Formula & Space group & System & Method & Remark & Result \\
\hline
Th2CuAgAs2O2 & P-4m2 & - & OFR2 & - & density of states within about 0.4 eV of the Fermi level 0.038 states/eV per atom \\
GdErB3C2 & Amm2 & 1 + 1 superlattice & mBEEF & - & density of states within about 0.4 eV of the Fermi level 0.607 states/eV per atom; spin polarisation near the Fermi level -56.00 %; largest spin moment on one atom 6.919 μB \\
WPt$_4$ & I4/m, #87 & - & PBEsol & - & density of states within about 0.4 eV of the Fermi level 0.819 states/eV per atom \\
UOTe & P4/nmm, #129 & - & PBEsol+SOC & doubtful & density of states within about 0.4 eV of the Fermi level 1.559 states/eV per atom \\